First-principles data

| compound | symmetry | case | theory | remark | result | measured |
|---|---|---|---|---|---|---|
| TiTaSi4 | Amm2 | - | PET-OMat-S (machine-learned potential) | - | formation enthalpy -0.44 eV/atom | - |
| hexagonal GeO$_{2}$ | - | neutral Ge interstitial, Ge-rich limit, 27-atom supercell | LDA | doubtful | defect formation energy 2.04 eV | - |
| ordered Hf$_{0.5}$Ti$_{0.5}$SiO$_{4}$ | Imm2 | - | PBE | doubtful: it includes the strain energy of another functional's geometry | mixing enthalpy with respect to Immm TiSi$_{3}$O$_{8}$ and Immm Hf$_{3}$TiO$_{8}$ 78.35 meV atom⁻¹ | - |
| Sn$_{2}$H | - | two-dimensional (2D) nanosheet, outermost H replaced by Cl | r2SCAN+rVV10 | - | IP 6.44 eV | - |
| W3Al5 | Pmmm | Cd substituting for Al (site 3 of 4), 20% Cd | vdW-DF-cx | - | DOS near E$_{F}$ (about ±0.4 eV) 0.621 states/eV per atom | - |
| alpha-Ga$_{2}$O$_{3}$ (0001) | - | d$_{slab}$ = 11.2 Å | HSE06@PBE | - | theoretical energy gap 4.55 eV | bulk Ga2O3 (α, corundum, R-3c): band gap 5.1 eV |
| Nb$_{3}$As | Pm$\bar{3}$n | - | PBE | doubtful: it includes the strain energy of another functional's geometry | formation enthalpy -0.35 eV/atom | - |
| Rb2KAsCl3F3 | Fmm2 | - | PBEsol+D3(BJ) | doubtful: it includes the strain energy of another functional's geometry | formation enthalpy -2.08 eV/atom | - |
| TaNbO$_{5}$ (010) | P2$_{1}$/m | d$_{slab}$ = 5.8 Å | LDA | doubtful: it includes the strain energy of another functional's geometry | surface energy 0.93 J/m2 | - |
| LuNbO$_{4}$ (001) | P2/c | d$_{slab}$ = 7.8 Å | HSE06@PBE | - | EA 2.95 eV | - |
| Hg2STe | P3m1 | - | PBEsol | - | average volume per atom 29.9 Å³ per atom | - |
| rutile (TiO$_{2}$) | - | (101) facet, d$_{slab}$ = 7.4 Å | LDA | - | EA 4.96 eV | TiO2 (rutile, P42/mnm): electron affinity 4 eV |
| rock-salt PbSe (110) | - | d$_{slab}$ = 13.2 Å | PBE | - | surface energy 0.29 J/m2 | - |
| L10 FePd | - | neutral Pd antisite on the Fe site, biaxially strained by +1.2% in the (001) plane, supercell of 32 atoms, iron-rich | SevenNet-l3i5 (machine-learned potential) | - | defect formation energy 0.48 eV | - |
| HgGeSe$_{2}$ (100) | Pmn2$_{1}$ | d$_{slab}$ = 7.8 Å | HSE06 | - | theoretical smallest valence-to-conduction band gap at the same k-point 0.814 eV | - |
| LiAuAsCl (010) | Pmmn | d$_{slab}$ = 9.5 Å | PBE | doubtful: it includes the strain energy of another functional's geometry | surface energy 0.39 J/m2 | - |